Simulation summary

| Compound | Space group | Case | Method | Remark | Net magnetic moment [μB per atom] | measured |
|---|---|---|---|---|---|---|
| PtPdNiGa | Pmmm | - | PBEsol+SOC | - | 0.11 | - |
| BaCu2FeS4 | I-42m | - | r²SCAN | - | 0.51 | - |
| Ba2MnB2O6 | C2/m | spins alternating (110) planes | GGA-PBEsol | - | 0.00 | - |
| LaFe4Al8 | No. 139 | - | PBEsol+SOC | - | 0.43 | - |
| Na6Fe2O5 | Cm | - | SOGGA | - | 0.00 | - |
| RhCo7 | No. 187 | biaxially strained by -2.4% in the (11-20) plane | GGA-PBEsol | - | 1.48 | - |
| MnFe2CoNi2 | No. 47 | fixed MnFe2PtNi2 cell | GGA-PBEsol | - | 1.91 | - |
| Zr4HfCrN6 | No. 12 | - | vdW-DF-C09 | - | 0.12 | - |
| Li2InNiF8 | No. 65 | under 3 GPa pressure | r²SCAN | - | 0.08 | - |
| Ca2CrO4 | No. 139 | magnetic moments reversed on every other (101) plane | GGA-PBEsol | - | 0.00 | - |
| Y2CrNiGe4 | No. 38 | - | vdW-DF2 | not the ground state | 0.41 | - |
| MnRh2Si | Fm-3m | - | PBEsol+SOC | - | 1.16 | - |
| IrCu | Pm-3m | - | r²SCAN | - | 0.49 | - |
| PbFCl-type NdSF | - | - | LDA (VWN) | - | 1.00 | - |
| Mn4TaNbO9 | No. 158 | fixed Mg4TaNbO9 cell | GGA-PBEsol | - | 1.33 | - |
| URuGa5 | No. 123 | - | optB86b-vdW | not the ground state | 0.21 | - |
| BaFeNO5 | Cm | - | PBE+U | - | 0.62 | - |
| NaTi2O4 | No. 62 | - | r²SCAN | - | 0.14 | - |
| austenite (iron) | - | -1% [110] uniaxial strain | r²SCAN | - | 2.78 | Fe (fcc, Fm-3m): saturation moment per atom = 2.5 μB (film, metastable fcc, epitaxial, high-spin, lattice constant 3.65 A) |
| MnZn2 | No. 123 | - | DFT-LDA | not the ground state | 0.87 | - |
| CoIn4 | No. 229 | - | GGA-PBEsol | - | 0.00 | - |
| O'3-sodium nickel oxide | No. 12 | biaxially strained by +1.5% in the (001) plane | r2SCAN+rVV10 | - | 0.25 | - |
| HfZrVSe6 | No. 146 | fixed HfZrVS6 cell | HSE06+D3(BJ) | - | 0.16 | - |
| WMn2AlB4 | No. 47 | - | rSCAN | - | 0.45 | - |